DFT results

Ti3In (I4/mmm), (100) surface, 6.0 Å film by DFT-r2SCAN → density of states within about 0.2 eV of the Fermi energy 1.376 states/eV per atom
ZrSHBr (R3m), isolated sheet, 2 ML by HSE06+D3(BJ) (remark: doubtful) → ionization potential 7.31 eV
rubidium niobium chloride (Rb2NbCl6) (Fm-3m), (111) surface plane, 23.0 Å thick by rMS-RPBEl → density of states within about 0.2 eV of the Fermi energy 1.266 states/eV per atom
intermetallic Ca2HfPt4Ga3 (P-4m2), neutral Pt vacancy defect (site 2 of 3), 30-atom supercell, elemental reference states by DFT-PBEsol → formation energy E_f 1.97 eV